We ran DFT-r2SCAN on Cr on Mo's site in MoN (Pnma) (rich limits set by the pure elements or spontaneous vacancies, ignoring other compounds) (remark: not checked against measurements; the perfect host can distort, which makes this less sure) and found that its dissolution energy of Cr from bulk Cr (Mo-rich) is 0.01 eV and its dissolution energy of Cr from bulk Cr (N-rich) is -1.01 eV.
We ran PBEsol on r2SCAN geometries on a Mn_N center in V₂N (vanadium nitride) (P3̄1m, No. 162) (the lowest of the inequivalent sites) (remark: not checked against measurements) and found that its solution energy of Mn relative to bulk Mn and N₂ is 5.99 eV.
We ran DFT-r2SCAN on a Mn_Ti center in TiSi₂ (titanium silicide) (Cmcm, No. 63) (rich limits set by the pure elements or spontaneous vacancies, ignoring other compounds) (remark: not checked against measurements) and found that its dissolution energy of Mn from bulk Mn (Ti-rich) is 1.84 eV and its dissolution energy of Mn from bulk Mn (Si-rich) is 0.43 eV.
When a Ni_B center in HfB₂ (hafnium boride) (P6/mmm, No. 191) is calculated with RPBE on r2SCAN geometries (remark: not checked against measurements; may not be converged with the cell's size), the Ni impurity formation energy, referenced to bulk Ni and bulk B is 1.82 eV.
When a Rh_Ru center in Ru₂Al₃ intermetallic (I4/mmm, No. 139) is calculated with DFT-r2SCAN (remark: not checked against measurements), the Rh impurity formation energy, referenced to bulk Rh and bulk Ru is -0.80 eV.
When one Ne atom in amorphous GeS2 (at one cell's lowest site, centred 3.21 Å from the nearest atom of the undisturbed glass, closest contact Ne to S 3.21 Å) is calculated with rev-vdW-DF2 on r2SCAN+rVV10 geometries (remark: not checked against measurements; a learned potential made the glass), the dissolution energy (referenced to the free gas, negative if favorable) is -0.08 eV.
When a Beᵢ center in Ti₂AlC (titanium aluminum carbide) (P6₃/mmc, No. 194) is calculated with PBEsol on r2SCAN geometries (remark: not checked against measurements), the heat of solution of Be from bulk beryllium is 0.36 eV.
We ran PBEsol on r2SCAN geometries on an Ag_Rh center in RhSi (rhodium silicide) (Pnma, No. 62) (remark: not checked against measurements) and found that its Ag impurity formation energy, referenced to bulk Ag and bulk Rh is 2.21 eV.
When Ta on Au's site in AuAl2 (Fm-3m) (rich limits set by the pure elements or spontaneous vacancies, ignoring other compounds) is calculated with RPBE on r2SCAN geometries (remark: not checked against measurements), the dissolution energy of Ta from bulk Ta (Au-rich) is 3.87 eV and the dissolution energy of Ta from bulk Ta (Al-rich) is 2.61 eV.
We ran RPBE on r2SCAN geometries on a Fe_Hf center in HfC (hafnium carbide) (Fm3̄m, No. 225) (remark: not checked against measurements) and found that its Fe impurity formation energy, referenced to bulk Fe and bulk Hf is 4.74 eV.
When an extra Zn atom in amorphous ZrSiO4 (charge 0, mean over cells' lowest sites) is calculated with DD-PBE0 on r2SCAN geometries (remark: not checked against measurements; a learned potential made the glass), the insertion energy relative to an isolated Zn atom is 0.38 eV.
When a Bi_N center in HfN (hafnium nitride) (Fm3̄m, No. 225) is calculated with PBEsol on r2SCAN geometries (remark: not checked against measurements), the solution energy of Bi relative to bulk Bi and N₂ is 12.26 eV.
When a Mn_Mo center in Mo₂C (molybdenum carbide) (Pbcn, No. 60) (rich limits set by the pure elements or spontaneous vacancies, ignoring other compounds) is calculated with optB86b-vdW on r2SCAN geometries (remark: not checked against measurements), the dissolution energy of Mn from bulk Mn (Mo-rich) is 0.51 eV and the dissolution energy of Mn from bulk Mn (C-rich) is 0.23 eV.
When Ni on Ta's site in Ta5N6 (P63/mcm) (the lowest of the inequivalent sites) is calculated with optB86b-vdW on r2SCAN geometries (remark: not checked against measurements), the Ni impurity formation energy, referenced to bulk Ni and bulk Ta is 2.22 eV.
When Ir on Ti's site in TiB2 (P6/mmm) (rich limits set by the pure elements or spontaneous vacancies, ignoring other compounds) is calculated with DFT-r2SCAN (remark: not checked against measurements; may not be converged with the cell's size), the dissolution energy of Ir from bulk Ir (Ti-rich) is 5.31 eV and the dissolution energy of Ir from bulk Ir (B-rich) is 1.94 eV.
We ran r2SCAN+rVV10 on r2SCAN geometries on sp²-bonded a-BN with one extra Mo atom (charge +1, Fermi level at mid-gap, mean over cells' lowest sites) (remark: not checked against measurements; the glass is a bond-switching model; the glass settled further in some cells) and found that its insertion energy relative to bulk Mo is 2.54 eV and its insertion energy relative to an isolated Mo atom is -3.44 eV.